Simulation summary

We ran r²SCAN on interstitial-type O defect near the boundary of non-crystalline Hf₀.₅Zr₀.₅O₂ on non-crystalline SiO₂ (1.2 Å deep in the amorphous Hf₀.₅Zr₀.₅O₂ measured from interface #1, number of Zr bonds 3 for charge +1 e and 3 for charge -2 e) (remark: one site in one model; a metastable level in HSE06; the glass itself may hold the carrier; includes a wider rearrangement of the stack; the defect moves or rebonds away from this site; the same calculation in HSE06 missed its lab check) and found that its ε(-1/-2) − E_VBM, a-Hf₀.₅Zr₀.₅O₂ is 0.67 eV.